Calculated properties

Task: estimate the r2SCAN+rVV10 result for tetragonal AgCuCdGeSe4 in I-4, #82.
Answer: total magnetic moment per atom 0.00 Bohr magnetons per atom

Task: estimate the r2SCAN+rVV10 result for BeIn2Te4 in I-4.
Answer: total magnetic moment per atom 0.00 Bohr magnetons per atom

Q: What does r2SCAN meta-GGA give for rhombohedral GdBiTe3 in R3m, #160?
A: The total magnetic moment per atom is 0.00 Bohr magnetons per atom.

Task: estimate the r2SCAN meta-GGA result for Mg3NpN4 in P2/c.
Answer: total magnetic moment per atom 0.00 Bohr magnetons per atom

Task: estimate the r2SCAN meta-GGA result for Cu2Sn in P4/nmm.
Answer: total magnetic moment per atom 0.00 Bohr magnetons per atom

Task: estimate the r2SCAN meta-GGA result for orthorhombic SrSiN2 in Cmce, #64.
Answer: total magnetic moment per atom 0.00 Bohr magnetons per atom

Q: What does HSE06 hybrid DFT give for cubic lead hafnium oxide in Pm-3m, #221?
A: The total magnetic moment per atom is 0.00 Bohr magnetons per atom.

Task: estimate the HSE06 hybrid DFT result for trigonal SrCa2P2 in P-3m1, #164.
Answer: total magnetic moment per atom 0.00 Bohr magnetons per atom

Q: What does r2SCAN meta-GGA give for hexagonal Ti2CBi in P63/mmc, #194?
A: The total magnetic moment per atom is 0.00 Bohr magnetons per atom.

Task: estimate the r2SCAN+rVV10 result for tetragonal calcium monofluoride in P4/nmm, #129.
Answer: total magnetic moment per atom 0.00 Bohr magnetons per atom

Task: estimate the r2SCAN meta-GGA result for Ho5In2Te2 in Cmce (remark: 4f moments left out).
Answer: total magnetic moment per atom 0.33 Bohr magnetons per atom

Q: What does r2SCAN meta-GGA give for YPd8Au2 in C2/m?
A: The total magnetic moment per atom is 0.00 Bohr magnetons per atom.

Task: estimate the HSE06 hybrid DFT result for rhombohedral AlGeTe in R-3m, #166.
Answer: total magnetic moment per atom 0.00 Bohr magnetons per atom

Q: What does r2SCAN+U give for monoclinic Sr16MnV7O32 in C2/m, #12 (remark: the magnetic order is undecided)?
A: The total magnetic moment per atom is 0.18 Bohr magnetons per atom.

Q: What does r2SCAN meta-GGA give for hexagonal ScCuPb in P63mc, #186?
A: The total magnetic moment per atom is 0.00 Bohr magnetons per atom.

Task: estimate the r2SCAN+rVV10 result for BaTbAgS3 in C2/m (remark: 4f moments left out).
Answer: total magnetic moment per atom 0.00 Bohr magnetons per atom

Task: estimate the r2SCANh result for monoclinic ScGa7Nb8O32 in Cm, #8.
Answer: total magnetic moment per atom 0.00 Bohr magnetons per atom

Task: estimate the HSE06 hybrid DFT result for monoclinic SrZnB2O5 in C2, #5.
Answer: total magnetic moment per atom 0.00 Bohr magnetons per atom

Task: estimate the r2SCAN meta-GGA result for monoclinic Sr5Si2N6 in C2/c, #15.
Answer: total magnetic moment per atom 0.00 Bohr magnetons per atom

Task: estimate the r2SCAN meta-GGA result for monoclinic Ag7SeS3 in Cm, #8.
Answer: total magnetic moment per atom 0.00 Bohr magnetons per atom

Q: What does r2SCAN meta-GGA give for rhombohedral Li3SrMnN3 in R-3, #148?
A: The total magnetic moment per atom is 0.00 Bohr magnetons per atom.

Q: What does r2SCAN meta-GGA give for orthorhombic TlNbB2O6 in Pna21, #33?
A: The total magnetic moment per atom is 0.00 Bohr magnetons per atom.

Task: estimate the r2SCAN meta-GGA result for cubic Hf2ReOs in Fm-3m, #225.
Answer: total magnetic moment per atom 0.00 Bohr magnetons per atom

Q: What does r2SCAN meta-GGA give for tetragonal Mg4MnPd15 in P4/mmm, #123 (remark: the magnetic order is undecided)?
A: The total magnetic moment per atom is 0.00 Bohr magnetons per atom.